DFT results

Task: estimate the PBEsol result for hexagonal Mg3Y3RhPd2 (P-62m).
Answer: softest optical mode frequency at q = 0 (negative if unstable) 88.96 cm^-1

Task: estimate the PBEsol result for rhombohedral MgLu2TiO6 (R-3).
Answer: softest optical mode frequency at q = 0 (negative if unstable) 107.1 cm^-1

Q: What does MACE-MPA-0 (machine-learned potential) give for tetragonal Zr2TiNbN4 (P4mm)?
A: The softest optical mode frequency at q = 0 (negative if unstable) is 87.09 cm^-1.

Q: What does PBEsol give for hexagonal ScZr2Zn6 (P6/mmm)?
A: The softest optical mode frequency at q = 0 (negative if unstable) is 104.4 cm^-1.

Q: What does PET-OMAD-S (machine-learned potential) give for tetragonal CaMg5La2 (I4/mmm)?
A: The softest optical mode frequency at q = 0 (negative if unstable) is 35.58 cm^-1.

Task: estimate the MACE-MPA-0 (machine-learned potential) result for rhombohedral MnFe3Co3 (R3m).
Answer: softest optical mode frequency at q = 0 (negative if unstable) 46.63 cm^-1

Q: What does SevenNet-l3i5 (machine-learned potential) give for Hf2NbAg (P4/mmm) (remark: doubtful: it relaxed to a cell whose proportions differ from the given one's by over 8%)?
A: The softest optical mode frequency at q = 0 (negative if unstable) is 77.79 cm^-1.

Q: What does PBEsol give for tetragonal Pt2PdNi6 (P42/mnm)?
A: The softest optical mode frequency at q = 0 (negative if unstable) is 64.56 cm^-1.

Q: What does PET-OMAD-S (machine-learned potential) give for tetragonal Ta2NbWC4 (P4mm)?
A: The softest optical mode frequency at q = 0 (negative if unstable) is 45.64 cm^-1.

Task: estimate the PBEsol result for Hf5Fe4Zn (P4/mmm).
Answer: softest optical mode frequency at q = 0 (negative if unstable) 42.43 cm^-1

Q: What does rVV10 give for monoclinic In5GaTeSe5 (Cm)?
A: The softest optical mode frequency at q = 0 (negative if unstable) is 36.78 cm^-1.

Q: What does SevenNet-l3i5+D3(BJ) (machine-learned potential) give for Y2LuScO6 (P21/c)?
A: The softest optical mode frequency at q = 0 (negative if unstable) is 45.98 cm^-1.

Q: What does PBEsol give for rhombohedral In2Ga2PSb3 (R-3m)?
A: The softest optical mode frequency at q = 0 (negative if unstable) is 40.73 cm^-1.

Task: estimate the PBEsol result for tetragonal Au4Ag4Sn (I4/mmm).
Answer: softest optical mode frequency at q = 0 (negative if unstable) 53.48 cm^-1

Task: estimate the PBEsol result for rhombohedral Mg2Hf2Pt3 (R-3m).
Answer: softest optical mode frequency at q = 0 (negative if unstable) 70.93 cm^-1

Q: What does PET-MAD-S 1.6 (machine-learned potential) give for tetragonal Ba5Sr4 (I4/mmm)?
A: The softest optical mode frequency at q = 0 (negative if unstable) is 19.40 cm^-1.

Q: What does rVV10 give for monoclinic W2S3Te (Cm)?
A: The softest optical mode frequency at q = 0 (negative if unstable) is 101.4 cm^-1.

Task: estimate the PET-OMat-S (machine-learned potential) result for monoclinic RbAgS3 (C2/c).
Answer: softest optical mode frequency at q = 0 (negative if unstable) 23.67 cm^-1

Q: What does PET-MAD-S 1.6 (machine-learned potential) give for monoclinic Sr4IrPd (C2/c)?
A: The softest optical mode frequency at q = 0 (negative if unstable) is -28.53 cm^-1.

Task: estimate the PET-OMAD-S (machine-learned potential) result for tetragonal HfZrNb2Si2 (I4mm).
Answer: softest optical mode frequency at q = 0 (negative if unstable) 110.1 cm^-1

Task: estimate the PBEsol result for tetragonal La3ZnIn2 (P4/mmm).
Answer: softest optical mode frequency at q = 0 (negative if unstable) 61.23 cm^-1

Task: estimate the PBEsol result for BaReF6 (R-3m).
Answer: softest optical mode frequency at q = 0 (negative if unstable) -37.96 cm^-1

Task: estimate the PBEsol result for tetragonal VNi2Zn (P4/mmm).
Answer: softest optical mode frequency at q = 0 (negative if unstable) 153.5 cm^-1

Task: estimate the MACE-MPA-0 (machine-learned potential) result for monoclinic Ti8Ir2Ga (C2/m).
Answer: softest optical mode frequency at q = 0 (negative if unstable) 83.17 cm^-1

Q: What does PET-OMat-S (machine-learned potential) give for TaCoNi (I4mm)?
A: The softest optical mode frequency at q = 0 (negative if unstable) is 170.6 cm^-1.

Q: What does PET-OMat-S (machine-learned potential) give for orthorhombic Rh4Ni (Immm)?
A: The softest optical mode frequency at q = 0 (negative if unstable) is 113.8 cm^-1.

Q: What does PET-OMAD-S (machine-learned potential) give for tetragonal Ir8Cu (I4/mmm)?
A: The softest optical mode frequency at q = 0 (negative if unstable) is 117.1 cm^-1.

Q: What does PET-OMat-S (machine-learned potential) give for rhombohedral Ru5Ni2 (R-3m)?
A: The softest optical mode frequency at q = 0 (negative if unstable) is 57.94 cm^-1.

Task: estimate the PBEsol result for orthorhombic Ni5GeAs2 (Immm).
Answer: softest optical mode frequency at q = 0 (negative if unstable) 72.39 cm^-1

Q: What does PBEsol give for hexagonal Mg2InN (P63/mmc)?
A: The softest optical mode frequency at q = 0 (negative if unstable) is 25.29 cm^-1.

Task: estimate the PBEsol result for tetragonal PdFeOTe (P4/nmm).
Answer: softest optical mode frequency at q = 0 (negative if unstable) 34.94 cm^-1

Q: What does PBEsol give for tetragonal Zr2AuAg (P4/mmm)?
A: The softest optical mode frequency at q = 0 (negative if unstable) is 85.29 cm^-1.